Calculated properties

| formula | case | functional | remark | result |
|---|---|---|---|---|
| rutile (TiO2) | Ir substitutional on Ti, charge 0, spin 1/2, about C2h symmetry, nucleus: O with 2 Ti at 1.95 to 1.97 Å and 1 Ir at 1.98 Å, 1.98 Å from the atom with the most spin, mean of 2 alike | r2SCAN on HSE06 geometries | - | ¹⁷O C_Q -4.52 MHz; site spin magnetisation (Voronoi-cell integration) 0.071 electrons |
| surface-hydroxylated α-Al2O3(0001) with bridge-bonded OH at an areal density of 15.3 nm⁻² | band of the C-C stretch of CH3 bonded to C (one mode per cell) at the reacting site after the step O-SiMe3* + ZnEt2 → O-ZnEt* + SiMe3Et (earlier: SiMe3(NMe2) binds at O-H and loses NMe2 as HNMe2), 1.4 nm² cell | r2SCAN+rVV10 | the product may have lower forms | mean bond length ⟨r⟩ of the stretching bonds 1.533 Å; Cartesian spring constant between the bonded atoms along the internuclear axis 17.6 eV/Å²; assigned motion's contribution to the vibrational band 79 % |
| amorphous Ga-Zn oxide (Ga:Zn = 1:2) | Ga atom (bonded to 4 O at 1.81 to 1.90 Å), defect-free, quenched sample 4 | HSE06 on r2SCAN geometries | such values missed their lab check; a learned potential made the glass | NQCC C_Q for Ga-71 20.1 MHz |
| HfO2/SiO2 on Si(110) | O vacancy (charge +1; spin moment 1 μB; 4.8 Å into the amorphous HfO2 from the SiO2/HfO2 interface nearest the channel's upper face; nearest its centre are Hf at 2.0 Å, Hf at 2.2 Å and O at 2.3 Å) in a stack | PBEsol on HSE06 geometries | atoms' shifts narrowly missed their lab check; one small model of the interface | change in initial-state Hf 4f binding energy caused by the defect at one atom 3.4 Å from its centre 0.05 eV; change in initial-state O 1s binding energy caused by the defect at one atom 3.4 Å from its centre -0.56 eV; change in initial-state O 1s binding energy caused by the defect at one atom 3.5 Å from its centre 0.26 eV; change in initial-state O 1s binding energy caused by the defect at one atom 3.7 Å from its centre -0.34 eV |
| a-InGaZnO (In:Ga:Zn = 2:1:3) | Zn atom (bonded to 4 O; 3.69 Å from the defect) at interstitial H (charge +1; as a hydroxyl; nearest metals In at 2.6 Å, Ga at 2.6 Å, In at 2.7 Å, In at 3.1 Å and In at 3.2 Å) | DFT (r2SCAN) | such values missed their lab check; a learned potential made the glass; includes a lasting rearrangement of the glass | QCC C_Q for Zn-67 27.5 MHz; EFG asymmetry parameter η 0.43 |
| aqueous-phase HF attack that cleaves the Ti–O bond of the Ti-silicate model cluster TiF3-OSi(OH)3 | 3 further explicit waters, etchant at 1 mol/L, a path on which the metal first binds the new group | r2SCAN-D4/SMD//B3LYP-D4 | this method missed its lab check; the metal has fewer neighbors than in many solids, so may react far more easily than its film; the metal may hold too few waters; ωB97M-V's barriers on metals are below measured ones; forms with a further bridge, which can be much lower, were left out | ΔG‡ at 25 °C (maximum rise in G from the reactants or any prior minimum) 36.1 kJ/mol; base-10 logarithm of the per-bond Eyring rate in s⁻¹ at 25 °C and an etchant concentration of 1 mol L⁻¹ 6.5 |
| wurtzite-structured AlN(0001) thin film with ruthenium (0001) top and bottom electrodes shorted together | 8 cation planes thick, hcp Ru strained to fit the film, abrupt single-domain model, with 1/3 H added for each outermost cation at its top interface, polarized toward the top interface | LDA on r2SCAN+rVV10 geometries | the same calculation in HSE06 missed its lab check | electron barrier height for polarization directed away from the interface 2.59 eV; n-type SBH (polarization into the interface) 2.70 eV; hole Schottky barrier height with polarization pointing away from the interface 1.74 eV; hole Schottky barrier height with polarization pointing toward the interface 1.62 eV |
| Mg substituting for Al at the Σ5 (310)[001] symmetric tilt grain boundary in θ-CuAl2 | 1.1 solute atoms per nm² | DFT (r2SCAN) | not checked against measurements; may include another fault beside the boundary | segregation energy relative to the equivalent site in bulk CuAl2 (negative if bound), most stable site -0.41 eV |